Formula, Space group, Case, Theory, Remark, Result
WSi2, I4/mmm, "O on Si's site at the stacking fault on (110), with a shift of 1/4[1-11]", DFT-r2SCAN, not checked against measurements; the reference site may not be converged; a lower structure may be missing, "E_seg at the site nearest the fault plane, negative for binding -0.648 eV"
NiAl, Pm-3m, "freestanding 0.61-nm-thick (110)-oriented thin film, 3 atomic layers thick, top surface covered by an ordered nitrogen overlayer at 8.6 atoms nm⁻²", RPBE on rescaled r²SCAN geometries, -, density of states at the Fermi energy per conductor atom 0.634 states/(eV atom)
"O-precovered Ru(0001) (0.25 ML, hcp sites, 2×2)", -, "O atom (bonded to C) of intact adsorbed CO, θ = 0.99 nm⁻²", PBEsol ΔSCF on r²SCAN+rVV10 geometries, not checked against measurements, O 1s binding energy shift relative to O bonded to C in gas-phase CO (work function of the adsorbate-free surface added) -5.57 eV
amorphous In-Ga oxide (In:Ga = 1:1), -, "O atom (bonded to 3 In and 1 Ga; 3.48 Å from the defect) at interstitial H (charge -1; as a hydroxyl; nearest metals Ga at 2.6 Å, In at 2.6 Å, In at 2.6 Å, In at 2.7 Å and In at 3.2 Å)", DFT-r2SCAN, "not checked against measurements; a learned potential made the glass; it may ionize in a larger cell; metals trap two of the electrons, and in HSE06 such forms are almost never as stable as charge +1; without the cell's charged background, about 0.2 eV higher per unit of positive charge; with the core hole its sign may differ", initial-state O 1s core-level binding energy shift relative to the O average in the defect-free film -0.23 eV; initial-state O 1s core-level binding energy shift relative to the same atom in the defect-free structure -0.07 eV
monoclinic HfO2, -, "nitrogen–fluorine defect pair (N_O–F_i), q = -1, S = 1/2, 3-fold coordinated O site with a mean Hf–O distance of 2.08 Å, approximate C1 symmetry", r²SCAN on HSE06 geometries, this charge is never the stable one, N↑ − N↓ summed over all F atoms 0.09 electrons; N↑ − N↓ summed over all Hf atoms 0.00 electrons; N↑ − N↓ summed over all N atoms 0.78 electrons; N↑ − N↓ summed over all O atoms 0.13 electrons
step in which adsorbed NH2 and adsorbed O react to give adsorbed NH and adsorbed OH on Rh(211), -, -, rev-vdW-DF2, not checked against measurements, "reaction energy E_rxn, non-interacting separate adsorbates 0.08 eV"
the gas-phase dissociation TeO⁺ → Te⁺ + O, -, -, ωB97M-V//ωB97X-D3(BJ), not checked against measurements, energy of dissociation at 0 K 3.23 eV
transition state of the gas-phase reaction Mo(MeCp)(CO)2(NO) + Si(OH)4 → Mo(OSi(OH)3)(CO)2(NO) + MeCpH, -, "singlet path; second reactant: a molecular model of a silanol, in a model with no Si-H; surface modeled: silica; MeCpH: 1-methylcyclopentadiene", ωB97X-D3(BJ), "another of the model's groups binds in the highest saddle, which may lie too low", absolute frequency of the imaginary mode 1424 1/cm; Mo–O distance for the extra bond between the two reactants 2.33 angstrom; Mo-O Mayer bond order (extra bond between the reactants) 0.29; Hirshfeld partial charge summed over the first reactant's atoms 0.05 e
gaseous MoCl5(NHtBu), -, name: (tert-butylamido)pentachloromolybdenum, B2GP-PLYP-D3(BJ)//ωB97X-D3(BJ), not checked against measurements; spin-contaminated; the neutral has a lower form, electron affinity at the fixed neutral geometry 3.41 eV
the gas-phase dissociation OsF4⁺ → OsF3⁺ + F, -, -, ωB97M-V//ωB97X-D3(BJ), not checked against measurements; a ground state's spin is unsure, energy of dissociation at 0 K 2.61 eV
an O vacancy near the interface of amorphous SiO2 on monolayer MoS2, -, "2.7 Å into the amorphous SiO2 from interface 1, at a site bonded to 2 Si", HSE06+D3(BJ), one site in one model; one charge is only metastable; this method missed its lab check; includes rebonding, "mass-weighted atomic displacement on charge capture or emission, ΔQ (+1/0) 24.5 amu^½ Å"
H_i in a-In-Ga-Zn-O (In:Ga:Zn = 1:3:6), -, "average, 4 sites, each with 1 Ga + 1 Zn around it", DFT-HSE06, a learned potential made the glass; probably too shallow; leaves out levels buried in the valence band, "filled Kohn-Sham level of H relative to the conduction band minimum, charge -1 -2.09 eV"
GaP, P63mc, "(11-20) inversion domain boundary with the IDB* structure, image separation of 29 Å", DFT-r2SCAN, not checked against measurements; a shift away from the gap comes only from the repetition, calculated band-gap shrinkage 0.000 eV; valence band maximum relative to that of the perfect crystal -0.012 eV; conduction band offset relative to the perfect crystal (positive upward) -0.013 eV
Ge–Si oxidation by Cl2(aq) in SiGe modeled as the GeH2(SiH3)-SiH3 cluster, -, "one-step oxidation, [etchant] = 1 M, 3 extra explicit H2O", B3LYP-D4/C-PCM, this method missed its lab check; ωB97M-V's barriers for Ge and SiGe are far above those from measured etch rates, rise in G at 25 °C evaluated between the same two points as the ωB97M-V barrier 83.0 kJ mol⁻¹
step in which adsorbed IrF2 and adsorbed H react to give adsorbed IrF and adsorbed HF on Ir(211), -, -, r²SCAN+rVV10//rev-vdW-DF2, the same calculation in rev-vdW-DF2 missed its lab check, E_a relative to separately adsorbed reactants 0.89 eV
Si0.5Ge0.5(100)-(2×1) with H-capped dimers (one H per dimer atom) and adsorbed HfI4, -, 0.82 intact molecules per nm², RPBE-D3//r²SCAN+rVV10, not checked against measurements; one random arrangement of the alloy, adsorbate binding energy E_b (more negative = stronger binding) -0.60 eV
amorphous oxide with a metal composition of In:Ga:Zn = 1:2:1, -, "Ga atom (bonded to 5 O at 1.87 to 2.00 Å), defect-free, melt-quenched sample 3", r²SCAN with semicore states, such values missed their lab check; a learned potential made the glass, C_Q(⁷¹Ga) -11.3 MHz
ferroelectric LiNbO3, R3c, interstitial tungsten (W_i), G0W0@r²SCAN + r²SCAN relaxation energies, "a lower state may be missing; spin-orbit coupling matters here, and is left out; less sure for a partly filled d or f shell; an unsure finite-size correction; the host's gap is unsure; the guest may have taken a host atom's site; not converged with the cell's size; not checked against measurements", (6+/5+) transition level above the valence band 3.37 eV
LuNiP, P63/mmc, r2SCAN structure, PBEsol + Boltzmann transport with a constant mean free path, the same calculation in r2SCAN missed its lab check, "ordinary R_H (B ∥ a, B → 0, 295 K) -2.11 ×10⁻¹⁰ m³/C; low-field ordinary Hall coeff. (295 K, B ∥ c, n-type negative) 7.99 ×10⁻¹⁰ m³/C; orientationally averaged weak-field ordinary Hall coefficient at 295 K 1.26 ×10⁻¹⁰ m³/C"
amorphous SiO2 surface with an OH density of 4.1 nm⁻², -, "reaction O-H* + Ti(NMe2)4 → O-Ti(NMe2)3* + HNMe2 (Ti(NMe2)4 = tetrakis(dimethylamido)titanium) at a full inhibitor layer of acetic acid (bound by AcOH + OH* → C2H3O2* + H2O; 3.4 per nm²), in-plane cell area 1.45 nm²", HSE06-D3(BJ)//r²SCAN+rVV10, "not checked against measurements; from a constrained structure, not a true saddle; one patch of a glass that a learned potential made; the slab has a lower form", "transition-state energy relative to the separated reactants 0.49 eV; transition-state energy relative to the adsorbed state 1.24 eV; transition-state energy difference between the inhibited and uninhibited surfaces (inhibited − uninhibited, each at its best site) 1.82 eV"
amorphous Al2O3 surface with an OH density of 7.2 nm⁻², -, "reaction nPrCOOH → C4H7O2* + H* (nPrCOOH = butanoic acid), cell footprint 1.11 nm², gas pressure set to 10 Pa", transition-state theory on optB88-vdW//r²SCAN+rVV10, r2SCAN+rVV10 missed its lab check on sticking probabilities; one patch of a glass that a learned potential made; the slab has a lower form, log10 of the forward rate constant from the adsorbed state (s⁻¹) at 250 °C 13.0
gaseous GaMe3(CO), -, name: carbonyltrimethylgallium, binary-encounter-Bethe (BEB) theory on Hartree-Fock orbitals with an ωB97M-V threshold, not checked against measurements, total EI cross section (10 eV) 0.185 Å²; total EI cross section (12 eV) 0.791 Å²; total EI cross section (15 eV) 1.90 Å²; total EI cross section (20 eV) 5.12 Å²; total EI cross section (30 eV) 9.84 Å²; total EI cross section (50 eV) 13.9 Å²
"CHNH/HfSi(210) adsorption system (Si-terminated surface, crystal axes chosen so that b < c < a)", -, -, rev-vdW-DF2, this method missed its lab check, "reaction energy to form it from the gases CH4, NH3 and H2 0.96 eV"
Al5Mo, R-3c, -, DFT-r2SCAN, -, a_hex 4.904 angstrom; c (hexagonal axes) 26.212 angstrom